formula, space group, system, functional, result
PdPt3Zn4, "P4/mmm, No. 123", -, r²SCAN+D3(BJ)-ATM+SOC, enthalpy of formation -0.59 eV/atom
SrCu2O2, "I41/amd, No. 141", "uniaxial ε_[110] = +1.6%, ε⊥ = 0", r²SCAN+D4, static relative permittivity 13.8